DFT results

Within r2SCAN+U, SrMnS2O8 (#148) is found to have a width of the fully spin-polarized energy window below the VBM of 1.33 eV and a CBM offset between the two spin channels of 0.16 eV.

TaYb2NaO6 (#31) was studied in r²SCAN, where its width of the fully spin-polarized energy window below the VBM equals 0.47 eV and its CBM offset between the two spin channels equals 3.38 eV.

MnAgCsCl6 (#149) was studied in r2SCAN+U+rVV10, where its width of the fully spin-polarized energy window below the VBM equals 0.38 eV and its CBM offset between the two spin channels equals 4.16 eV.

Within r2SCAN+rVV10, Cs3CeBi2S6 (C2/m) is found to have a width of the fully spin-polarized energy window below the VBM of 1.63 eV and a CBM offset between the two spin channels of 0.01 eV.

PuAgTlS3 (#63) was studied in r²SCAN, where its width of the fully spin-polarized energy window below the VBM equals 0.15 eV and its CBM offset between the two spin channels equals 1.19 eV.

YCeLi2Se4 (#10) was studied in r²SCAN, where its width of the fully spin-polarized energy window below the VBM equals 1.38 eV and its CBM offset between the two spin channels equals 0.09 eV.

Sn2Ti3Ni3Li4O16 (#1) was studied in r2SCAN+U, where its width of the fully spin-polarized energy window below the VBM equals 0.79 eV and its CBM offset between the two spin channels equals 1.66 eV.

Ho5Re2O12 (C2/m) was studied in r²SCAN, where its width of the fully spin-polarized energy window below the VBM equals 0.30 eV and its CBM offset between the two spin channels equals 0.19 eV.